First-principles data

a single Pd atom adsorbed at an A-type, square-microfaceted step of Cu(111) was studied in RPBE (remark: the same calculation in r2SCAN+rVV10 missed its lab check on barriers), where its hopping barrier on the upper terrace equals 0.051 eV, its hopping barrier along the step's foot equals 0.341 eV, its barrier for descending the step by a hop, from its upper edge equals 0.675 eV, its Ehrlich-Schwoebel barrier by a hop (descent saddle less terrace saddle) equals 0.586 eV, its barrier for descending the step by exchange, from its upper edge equals 0.273 eV and its Ehrlich-Schwoebel barrier by exchange (descent saddle less terrace saddle) equals 0.184 eV.

In/Ag(100), single adatom at a close-packed step was studied in PBEsol (remark: the same calculation in r2SCAN+rVV10 missed its lab check on barriers), where its hopping barrier on the upper terrace equals 0.371 eV, its hopping barrier along the step's foot equals 0.244 eV, its barrier for descending the step by a hop, from its upper edge equals 0.532 eV, its Ehrlich-Schwoebel barrier by a hop (descent saddle less terrace saddle) equals 0.213 eV, its barrier for descending the step by exchange, from its upper edge equals 0.420 eV and its Ehrlich-Schwoebel barrier by exchange (descent saddle less terrace saddle) equals 0.101 eV.

Within r²SCAN+rVV10, Co/Ta(110), single adatom at a close-packed step (remark: this method missed its lab check on barriers; functionals disagree on its spin; the slab's magnetism may be an artefact) is found to have a hopping barrier on the upper terrace of 0.478 eV, a hopping barrier along the step's foot of 0.456 eV, a barrier for descending the step by a hop, from its upper edge of 1.223 eV, a Ehrlich-Schwoebel barrier by a hop (descent saddle less terrace saddle) of 0.823 eV, a barrier for descending the step by exchange, from its upper edge of 0.683 eV and a Ehrlich-Schwoebel barrier by exchange (descent saddle less terrace saddle) of 0.283 eV.

a single Hf adatom at an A-type step on Hf(0001) was studied in PBEsol (remark: the same calculation in r2SCAN+rVV10 missed its lab check on barriers; the search for paths was incomplete), where its hopping barrier on the upper terrace equals 0.033 eV, its hopping barrier along the step's foot equals 0.689 eV, its barrier for descending the step by a hop, from its upper edge equals 1.784 eV, its Ehrlich-Schwoebel barrier by a hop (descent saddle less terrace saddle) equals 1.685 eV, its barrier for descending the step by exchange, from its upper edge equals 0.592 eV and its Ehrlich-Schwoebel barrier by exchange (descent saddle less terrace saddle) equals 0.494 eV.